First-principles data

With r2SCAN+D4, we obtain for trigonal SbS (space group P-3m1) (+1% biaxial (0001) strain at constant perpendicular cell length) an E(ε) − E(0) of 1.967 meV per atom and an average in-plane stress (tensile positive) of 1.188 GPa.